Calculated properties

We ran PBE0 on lacunar spinel GaMo4S8 (F-43m) and found that its m_spin(Mo) is 0.19 μ_B.